Simulation summary

## vanadium ditelluride in P-3m1, No. 164
HSE06 results
electronic density of states near the Fermi level (within about 0.2 eV): 0.407 states/eV per atom
spin polarisation in the vicinity of the Fermi level: 44.43 %
largest local magnetic moment (spin contribution): 1.918 μ_B

## Fe7Co in Im-3m
HSE06 results
electronic density of states near the Fermi level (within about 0.2 eV): 0.546 states/eV per atom
spin polarisation in the vicinity of the Fermi level: -65.39 %
largest local magnetic moment (spin contribution): 3.066 μ_B

## Ti2Co in I4/mmm, at 4 GPa
r2SCAN+SOC results
electronic density of states near the Fermi level (within about 0.2 eV): 0.753 states/eV per atom
largest local magnetic moment (spin contribution): 1.176 μ_B
highest atom-resolved orbital moment m_L in absolute value: 0.036 μ_B

## Co3Si in Pm-3m, +0.75% biaxial strain in the (111) plane
HISS results
electronic density of states near the Fermi level (within about 0.2 eV): 0.148 states/eV per atom
spin polarisation in the vicinity of the Fermi level: 74.03 %
largest local magnetic moment (spin contribution): 1.724 μ_B
strain energy per atom: 1.523 meV atom⁻¹
mean biaxial stress (tension positive): 2.776 GPa

## Ca2MgPd2 in Immm
r2SCAN+D3(BJ)-ATM results
electronic density of states near the Fermi level (within about 0.2 eV): 0.398 states/eV per atom

## Zr2AuAl2 in P4/mbm, No. 127
AM05 results
electronic density of states near the Fermi level (within about 0.2 eV): 0.377 states/eV per atom

## CuPd in P-6m2, No. 187
HSE06 results
electronic density of states near the Fermi level (within about 0.2 eV): 0.314 states/eV per atom
avg. Fermi velocity v_F: 9.787 10⁵ m/s

## BaCa3Pd in Pm-3m, No. 221
r²SCAN results
remark: doubtful
electronic density of states near the Fermi level (within about 0.2 eV): 0.859 states/eV per atom